First-principles data

With r²SCAN, we obtain for AgCu(SO₄)₂ in R3̄ a nearest neighbours (S–O) of 1.46 Å, a nearest neighbours (Cu–O) of 1.98 Å and a nearest neighbours (Ag–O) of 2.74 Å.

Calculations on TmPdBi in F4̄3m with r²SCAN yield a nearest neighbours (Pd–Bi) of 2.87 Å and a nearest neighbours (Tm–Pd) of 2.87 Å.

Calculations on SrAg3Au in I4mm with r²SCAN yield a nearest neighbours (Ag–Au) of 2.70 Å, a nearest neighbours (Ag–Ag) of 2.78 Å and a nearest neighbours (Sr–Au) of 3.24 Å.

Calculations on Ti₆PtC₄ in Cmcm with r²SCAN yield a nearest neighbours (Ti–C) of 2.07 Å and a nearest neighbours (Ti–Pt) of 2.50 Å.

With r²SCAN, we obtain for Zr₈Sn₂Sb in C2/m a nearest neighbours (Zr–Sn) of 3.01 Å and a nearest neighbours (Zr–Sb) of 3.10 Å.

Calculations on TlBi(CO₃)₂ in C2/c with r²SCAN yield a nearest neighbours (C–O) of 1.25 Å, a nearest neighbours (Bi–O) of 2.39 Å and a nearest neighbours (Tl–O) of 2.84 Å.

Calculations on arachno-tetraborane in P2₁/c with r2SCAN+rVV10 yield a nearest neighbours (B–H) of 1.18 Å.

Calculations on La₅Sn in Cmmm with r²SCAN yield a nearest neighbours (La–La) of 3.55 Å and a nearest neighbours (La–Sn) of 3.55 Å.

Calculations on PbCo2(AsO4)2 in R-3 with r2SCAN+U yield a nearest neighbours (As–O) of 1.66 Å, a nearest neighbours (Co–O) of 2.07 Å and a nearest neighbours (Pb–O) of 2.90 Å.

With r²SCAN, we obtain for La₂Ag₃ in I4/mmm a nearest neighbours (Ag–Ag) of 2.98 Å and a nearest neighbours (La–Ag) of 3.17 Å.

Calculations on Y₂RhPt₃Ga₄ in P4̄m2 with r²SCAN yield a nearest neighbours (Pt–Ga) of 2.45 Å, a nearest neighbours (Rh–Ga) of 2.48 Å and a nearest neighbours (Y–Pt) of 3.19 Å.

With r²SCAN, we obtain for TlCrIrO₆ in P312 a nearest neighbours (Cr–O) of 1.92 Å, a nearest neighbours (Ir–O) of 1.94 Å and a nearest neighbours (Tl–O) of 2.29 Å.

With r²SCAN, we obtain for YbTcRhSi₂ in I4̄m2 a nearest neighbours (Rh–Si) of 2.38 Å, a nearest neighbours (Tc–Si) of 2.38 Å and a nearest neighbours (Yb–Tc) of 3.18 Å.

Calculations on Rb₂CrSe₂ in Ibam with r2SCAN+rVV10 yield a nearest neighbours (Cr–Se) of 2.52 Å and a nearest neighbours (Rb–Se) of 3.44 Å.

Calculations on SrLaPdPt in Amm2 with r²SCAN yield a nearest neighbours (Pd–Pt) of 2.89 Å, a nearest neighbours (La–Pt) of 3.06 Å and a nearest neighbours (Sr–Pd) of 3.11 Å.

With r²SCAN, we obtain for Y₈In₂Ga in C2/m a nearest neighbours (Y–Ga) of 2.96 Å and a nearest neighbours (Y–In) of 3.13 Å.

Calculations on Fr₂Pd₃Po₄ in Fmmm with r2SCAN+rVV10 yield a nearest neighbours (Pd–Po) of 2.71 Å and a nearest neighbours (Fr–Po) of 4.04 Å.

Calculations on Cu2Cr2O7 in Fdd2 with r2SCAN+U yield a nearest neighbours (Cr–O) of 1.65 Å and a nearest neighbours (Cu–O) of 1.93 Å.

Calculations on RbAg2F4 in C2/c with r²SCAN yield a nearest neighbours (Ag–F) of 2.10 Å and a nearest neighbours (Rb–F) of 2.83 Å.

Calculations on Y₂MgAu₄Zn₃ in P4̄m2 with r²SCAN yield a nearest neighbours (Au–Zn) of 2.50 Å, a nearest neighbours (Mg–Au) of 2.69 Å and a nearest neighbours (Y–Zn) of 3.17 Å.

With r²SCAN, we obtain for Rh₂ZnGa in P4/mmm a nearest neighbours (Rh–Ga) of 2.57 Å and a nearest neighbours (Rh–Zn) of 2.61 Å.

Calculations on LaRuZn in P6̄2m with r²SCAN yield a nearest neighbours (Ru–Zn) of 2.66 Å and a nearest neighbours (La–Ru) of 2.93 Å.

Calculations on Pd₈AgSe₂ in Cm with r²SCAN yield a nearest neighbours (Pd–Se) of 2.49 Å and a nearest neighbours (Pd–Ag) of 2.73 Å.

Calculations on RbLiSeO₃·2H₂O in P1 with r²SCAN yield a nearest neighbours (H–O) of 0.99 Å, a nearest neighbours (Se–O) of 1.70 Å, a nearest neighbours (Li–O) of 1.91 Å and a nearest neighbours (Rb–O) of 2.99 Å.

Calculations on BaSrIn₂Sn₂ in P6₃/mmc with r²SCAN yield a nearest neighbours (In–Sn) of 2.92 Å, a nearest neighbours (Ba–In) of 3.46 Å and a nearest neighbours (Sr–Sn) of 3.48 Å.

Calculations on SrMg₃In₄ in P4/mmm with r²SCAN yield a nearest neighbours (Mg–In) of 3.08 Å and a nearest neighbours (Sr–In) of 3.34 Å.

With r²SCAN, we obtain for Sr3FeN3 in P63/m a nearest neighbours (Fe–N) of 1.74 Å and a nearest neighbours (Sr–N) of 2.63 Å.

Calculations on Cs8As2Se in Immm with r2SCAN+rVV10 yield a nearest neighbours (Cs–Se) of 3.57 Å, a nearest neighbours (Cs–As) of 3.67 Å and a nearest neighbours (Cs–Cs) of 3.70 Å.

With r2SCAN+rVV10, we obtain for La₄CuAu₂Sb₈ in I4̄2m a nearest neighbours (Cu–Sb) of 2.72 Å, a nearest neighbours (Au–Sb) of 2.73 Å, a nearest neighbours (Sb–Sb) of 3.16 Å and a nearest neighbours (La–Sb) of 3.29 Å.

Calculations on Rb₃SiTe₃ in C2/m with r2SCAN+rVV10 yield a nearest neighbours (Si–Si) of 2.42 Å, a nearest neighbours (Si–Te) of 2.52 Å and a nearest neighbours (Rb–Te) of 3.56 Å.

With r²SCAN, we obtain for LaNi2Al2 in Fddd a nearest neighbours (Ni–Al) of 2.39 Å and a nearest neighbours (La–Ni) of 2.92 Å.

With r2SCAN+rVV10, we obtain for Rb₂AgH₃ in Fmmm a nearest neighbours (Ag–H) of 1.73 Å and a nearest neighbours (Rb–H) of 2.87 Å.